ThSbCl (space group P4/nmm, tetragonal) by r2SCAN+D4 -> formation energy -1.6 eV atom⁻¹
HfCl (space group R-3m, rhombohedral) by r2SCAN+rVV10 -> magnetic moment per atom 0.0 μB per atom
BaTm2NiO5 (space group P4/mbm, tetragonal), (0 0 1)-oriented surface, no spin by r2SCAN -> surface formation energy 1.6 J m-2
LiRhSe2 (space group P-3m1, trigonal) by QSGW with the vertex -> Eg (QSGW with vertex corrections) 1.17 eV, Eg^dir (QSGW + vertex) 1.35 eV
Rb2CaHf11N16 (space group C2/m, monoclinic) by r2SCAN -> mass density 8.82 g/cm3, E_hull (compound itself excluded from the hull) 32 meV atom⁻¹, crystal binding energy relative to isolated atoms 6.72 eV atom⁻¹
H3CO–Si(O)(O)–Si–CH3 dimers at +0.5% strain by VASP (PBE, half hole) -> O 1s XPS peak shift 0.65 eV, 2p core-level shift (CLS) of the left silicon atom 2.78 eV, ΔEB(Si 2p) of the right atom 0.57 eV
Ag3Te2 (space group P4/nmm, tetragonal), (0 0 1)-oriented surface by r2SCAN -> E_vac − EF 5.3 eV
fcc Cu, (1 0 0)-oriented surface by r2SCAN -> surface formation energy 1.8 J m-2 [observed: surface energy 1.7 J/m² (single crystal, (100) face, 300 K)]
cubic Laves phase LaRh2 by PBE -> formation energy -0.7 eV atom⁻¹
RhInSn (space group Fmmm, orthorhombic), (0 1 0)-oriented surface by RPBE -> energy of oxygen adsorption with the revised Perdew–Burke–Ernzerhof (RPBE) functional 0.71 eV, E_ads of CO (RPBE) -0.89 eV, RPBE adsorption energy difference ΔE_O − ΔE_CO 1.59 eV
20 nm of Si with 7.5×10²⁰ cm⁻³ P on 1×10¹⁸ cm⁻³ B, after 0.0054 s at 1250 °C with 0.68 times the interstitials by r2SCAN solubility by mass action in a pair-diffusion simulation -> surface concentration of electrically active dopant 33.0 10¹⁹ cm⁻³
+0.5% strained Si surface made up of F-Si-Si-H dimers by PBE -> ΔE(strain + steric) 0.13 eV per dimer, IE 5.48 eV